First-principles data

- lone Hf adatom at a step of Mo(110) whose edge runs along a close-packed row: transition-state theory on RPBE with r2SCAN+rVV10's prefactor (remark: the same calculation in r2SCAN+rVV10 missed its lab check on barriers; the prefactor is assumed, and may be tenfold off) rate per path of descending the step by exchange (25 °C) 0.00053 s⁻¹, rate per path of descending the step by exchange (100 °C) 0.65 s⁻¹, rate per path of descending the step by exchange (250 °C) 2200 s⁻¹, rate per path of descending the step by exchange (400 °C) 190000 s⁻¹
- a single W adatom at an A step (with a square microfacet) of Os(0001): transition-state theory on r2SCAN+rVV10 (remark: this method missed its lab check on barriers; the prefactor is assumed, and may be tenfold off) rate per path of descending the step by exchange (25 °C) 2.5e-05 s⁻¹, rate per path of descending the step by exchange (100 °C) 0.065 s⁻¹, rate per path of descending the step by exchange (250 °C) 520 s⁻¹, rate per path of descending the step by exchange (400 °C) 75000 s⁻¹